Calculated properties

According to transition-state theory on r²SCAN+rVV10 (no better than guessing on published processes), the initial uptake of TiCl4 with no inhibitor on bare TiN(100) versus methylated amorphous SiO2 (a model of SiOCH), with 2.8 Si-CH3 and 1.4 OH per nm² (precursor at 10 Pa) (remark: this method missed its lab check on sticking probabilities; first steps on ideal surfaces, not a film's selectivity; one patch of a glass that a learned potential made; the slab may have a lower form; this approach missed its lab check on selectivity; uptake on TiN(100) may be too high) has a log10 of the uptake rate on TiN(100) over that on SiOCH (150 °C) of 3.8, a log10 of the uptake rate on TiN(100) over that on SiOCH (250 °C) of 3.9 and a log10 of the uptake rate on TiN(100) over that on SiOCH (350 °C) of 3.9.